Calculated properties

Immm Nb3B4(001) on P63mc AlN(11-20), fit 2 was studied in r2SCAN+rVV10, where its shortest nearest-neighbor distance across the interface equals 2.24 Å and its interface dipole Δ equals 0.346 eV.
Within r2SCAN+rVV10 with HSE06 band edges, F-43m InAs(110) on R-3 MgPSe3(0001) is found to have a valence band offset of InAs with respect to MgPSe₃ of 1.51 eV and a conduction band offset of InAs with respect to MgPSe₃ of -1.20 eV.